When SnGe [Fm-3m] is calculated with r2SCAN+rVV10, the density of states within about 0.2 eV of the Fermi level is 0.511 states/eV per atom.